Simulation summary

compound, space group, system, functional, ΔE_f [eV]
strontium lanthanum silver germanide SrLaAg₂Ge₂, P-3m1, "neutral Sr vacancy defect (VSr), 24-atom supercell, elemental reference states", DFT-PBEsol, 3.8
Mg2ZnO3, P-3m1, "neutral H interstitial, 24-atom cell, from the pure elements", DFT-r2SCAN, 3.6